DFT results

MnCu4Ga (P-3m1)
functional: r2SCAN
density: 8.29 g/cm³
energy above competing phases: 167 meV/atom
cohesive energy: 3.56 eV/atom
states at Fermi level: 0.33 per eV per atom

ScMoO2 (scandium molybdenum oxide) (P63/mmc, No. 194)
functional: r2SCAN
density: 5.41 g/cm³
energy above competing phases: 324 meV/atom
cohesive energy: 6.32 eV/atom
states at Fermi level: 0.27 per eV per atom